DFT results

When Sr3Bi2V3O14 [P-1, no. 2] is calculated with r2SCAN, the DOS(EF) is 0.21 per eV per atom.